Calculated properties

Co14AuNi12 in I4/mmm
functional: DFT-PBEsol
density of states within about 0.4 eV of the Fermi level: 1.078 states/eV per atom
spin polarisation near the Fermi level: -61.32 %
largest spin moment on one atom: 1.703 μB

Mg2C in Fm-3m, (1 1 1) facet, film thickness 15.7 Å
functional: DFT (LDA)
ionization potential: 2.85 eV

LaRhSi2 in P21/m
functional: PET-OMat-S (machine-learned potential)
lowest optical phonon at the zone centre (negative if imaginary): 74.02 cm⁻¹

Ag2WSe4 in I-42m, sheet, N = 2 layers
functional: HISS
electron affinity: 3.97 eV

Ba2Ir2Al7In in P2/m
functional: DFT-PBEsol
energy of formation: -0.46 eV per atom

Ag2Te2Se in C2/m, (0 1 0) facet, film thickness 8.2 Å
functional: DFT-PBEsol
surface energy: 0.42 J/m²

ZnGa2S2TeSe in P1
functional: TASK
hole mass (harmonic mean over directions): 0.421 m_e

La2Sn2O7 in Fd-3m, As_O defect (next to 4 La), on 1 of 28 sublattice sites
functional: SevenNet-l3i5+D3(BJ) (machine-learned potential)
substitution energy: 9.54 eV